* (110) IrRuScZr surface [F-43m], 9.1-Å-thick slab: HSE work function Φ 4.20 eV
* L12 Ni3Ge [Pm-3m]: r²SCAN electronic density of states near the Fermi level (within about 0.4 eV) 0.644 states/eV per atom
* Au2Mg2Y [I4/mmm], Ga incorporated on the Au sublattice, 1/10 substitution: r²SCAN unit cell dimension a 4.099 Å, unit-cell parameter c 12.69 Å, average nearest-neighbor distance at the 5-coordinate dopant site 2.732 Å, ΔV/V (per-atom volumes) -0.028 %
* (001) scheelite rubidium perrhenate surface, 6.5-Å-thick slab: BEEF-vdW E_vac − E_VBM 7.78 eV
* Fe3Ni [I4/mmm], Cu incorporated on the Fe sublattice (site 1 of 2), 1/27 substitution: GGA-PBEsol electronic density of states near the Fermi level (within about 0.4 eV) 1.269 states/eV per atom, spin polarization near the Fermi level -12.24 %, net μ_spin per cell 67.33 μB, maximum site-projected spin moment 2.498 μB
* Be3CuSe2Te2 [C2]: PET-MAD-S 1.6 (machine-learned potential) atomic volume 20.5 Å^3/atom
* Ag5In4 [P-1], neutral Ag on the In site (next to 9 Ag and 3 In), indium-rich, 36 atoms/cell: LDA (remark: doubtful: it includes the strain energy of another functional's geometry) E_form 0.13 eV
* Au3Ba2Si [Pmm2], neutral Si on the Au site (next to 3 Au), pure-element reservoirs, 24-atom supercell: r2SCAN+SOC (remark: doubtful: it includes the strain energy of another functional's geometry) E_form 0.36 eV
* Ti2ZnN [P63/mmc], V substituting for Ti, 1 in 16: BEEF-vdW electronic density of states near the Fermi level (within about 0.4 eV) 0.570 states/eV per atom
* (110) In3LaSc2 surface [P4/mmm], 10.2-Å-thick slab: GGA-PBEsol work function Φ 3.45 eV
* NiO10Se2V2 [P-1], neutral Ni self-interstitial, pure-element reservoirs, 30-atom supercell: SCAN+rVV10 (remark: doubtful: it includes the strain energy of another functional's geometry) E_form 0.20 eV
* CN4NbZr4 [Cm], neutral C self-interstitial, pure-element reservoirs, 30-atom supercell: GGA-PBEsol E_form 4.33 eV
* Al2As3In2N [Amm2], neutral As monovacancy (site 2 of 2), pure-element reservoirs, 32-atom supercell: LDA (remark: doubtful: it includes the strain energy of another functional's geometry) E_form 1.22 eV
* CdI4V [C2/m], 2D sheet, 2-layer: PBEsol+DMFT maximum long-time d-shell magnetic moment in the paramagnetic phase 3.029 μB, largest instantaneous d-shell moment m_inst 3.122 μB
* BaZrAs2O8 [C2/m], Y substituting for Ba, 1 in 4: r²SCAN unit cell dimension a 8.566 Å, lattice parameter b 5.631 Å, unit-cell parameter c 7.671 Å, average nearest-neighbor distance at the 6-coordinate dopant site 2.383 Å, ΔV/V (per-atom volumes) -3.937 %
* (100) B2GaP3 surface [Imm2], 10.1-Å-thick slab: r2SCAN+SOC E_vac − E_VBM 5.58 eV
* Cu3Au-type Ir3Nb, Li incorporated on the Nb sublattice, 1/8 substitution: TASK electronic density of states near the Fermi level (within about 0.4 eV) 0.498 states/eV per atom
* ordered Ga0.25Al0.75N [P-4m2], Cd incorporated on the Al sublattice (site 2 of 2), 1/24 substitution: HSE (remark: doubtful: it includes the strain energy of another functional's geometry) substitution energy 6.64 eV
* Mg2AlGa3Te8 [C2]: r²SCAN atomic volume 32.7 Å^3/atom
* Bi4GeTe7 [P-3m1], Cd incorporated on the Bi sublattice (site 2 of 2), 1/12 substitution: LDA (remark: doubtful: it includes the strain energy of another functional's geometry) substitution energy 0.44 eV
* NbSe2Te2Zr [P2/m], neutral Te monovacancy, pure-element reservoirs, 24-atom supercell: rVV10 E_form 2.02 eV
* Bi2Ge3O9 [P63/m]: r²SCAN formation energy -1.65 eV atom⁻¹
* Zr4GaC2 [Cmcm], neutral Zr vacancy (4-fold site), 42-atom cell, from the pure elements: GGA-PBEsol E_form 6.52 eV
* CaLa3Te4 [P63/mmc], Se incorporated on the Te sublattice (next to 3 Ca and 3 La), Se doping level: 3.12%: r²SCAN electronic density of states near the Fermi level (within about 0.4 eV) 0.582 states/eV per atom